{"compound": "monoclinic aluminum niobate", "system": "-1.5% axial strain in the [010] direction", "method": "PBEsol", "lowest optical phonon at the zone centre (negative if imaginary) [cm⁻¹]": 126.1, "mean electronic relative permittivity": 4.183, "long-wavelength refractive index (mean over directions)": 2.045}
{"compound": "ordered In0.25Ga0.25Al0.5P", "space_group": "Cm", "method": "r2SCAN", "lowest optical phonon at the zone centre (negative if imaginary) [cm⁻¹]": 71.22, "mean electronic relative permittivity": 8.353, "long-wavelength refractive index (mean over directions)": 2.890}
{"compound": "BeSe2", "space_group": "Pa-3", "method": "PBEsol", "lowest optical phonon at the zone centre (negative if imaginary) [cm⁻¹]": 119.1, "birefringence (extraordinary less ordinary index)": 0.000}
{"compound": "BiSc4Sb3Te4", "space_group": "I4mm", "method": "PBEsol", "lowest optical phonon at the zone centre (negative if imaginary) [cm⁻¹]": 43.63}
{"compound": "Ga2NiFe5", "space_group": "I4/mmm", "method": "HSE06", "lowest optical phonon at the zone centre (negative if imaginary) [cm⁻¹]": 95.08}
{"compound": "beta-MoB2", "space_group": "R-3m", "method": "PET-OMat-S (machine-learned potential)", "lowest optical phonon at the zone centre (negative if imaginary) [cm⁻¹]": 180.1}
{"compound": "AgYS2", "space_group": "P2/m", "method": "r2SCAN", "lowest optical phonon at the zone centre (negative if imaginary) [cm⁻¹]": 29.07, "mean electronic relative permittivity": 6.181, "long-wavelength refractive index (mean over directions)": 2.486}
{"compound": "Cu4BaAs2", "space_group": "Cmmm", "method": "PET-OMAD-S (machine-learned potential)", "lowest optical phonon at the zone centre (negative if imaginary) [cm⁻¹]": 26.89}
{"compound": "Al3Ga4P7", "space_group": "R3m", "method": "PBEsol", "lowest optical phonon at the zone centre (negative if imaginary) [cm⁻¹]": 46.98, "mean electronic relative permittivity": 9.582, "mean lattice thermal conductivity at 300 K [W/(m K)]": 45.33, "lattice thermal conductivity across the c axis at 300 K [W/(m K)]": 52.83, "lattice thermal conductivity along the c axis at 300 K [W/(m K)]": 30.32, "mean lattice thermal conductivity at 300 K with a single isotope of each element [W/(m K)]": 47.18}
{"compound": "PtSnHf2Se8", "space_group": "P2/m", "method": "rVV10", "lowest optical phonon at the zone centre (negative if imaginary) [cm⁻¹]": -58.78}
{"compound": "GaPd2Mg", "space_group": "Cmcm", "method": "PBEsol", "lowest optical phonon at the zone centre (negative if imaginary) [cm⁻¹]": 64.29, "electron-phonon coupling constant λ": 0.485, "electrons' mean free path at 300 K [nm]": 9.201}
{"compound": "PdLaTe", "space_group": "P-6m2", "method": "PBEsol", "lowest optical phonon at the zone centre (negative if imaginary) [cm⁻¹]": 38.77}
{"compound": "ordered ZnSn0.5Si0.5N2", "space_group": "I-4", "system": "+2% equibiaxial strain in (001)", "method": "r2SCAN+D3(BJ)", "lowest optical phonon at the zone centre (negative if imaginary) [cm⁻¹]": 163.2, "mean electronic relative permittivity": 5.713, "long-wavelength refractive index (mean over directions)": 2.390}
{"compound": "ordered Ga0.5Al1.5AsBi", "space_group": "P3m1", "method": "PBEsol", "lowest optical phonon at the zone centre (negative if imaginary) [cm⁻¹]": 28.79}
{"compound": "NiAu2CuSn2", "space_group": "Immm", "method": "HSE06", "lowest optical phonon at the zone centre (negative if imaginary) [cm⁻¹]": 47.25}
{"compound": "ScNi4Sb", "space_group": "F-43m", "method": "PBEsol", "lowest optical phonon at the zone centre (negative if imaginary) [cm⁻¹]": -42.63}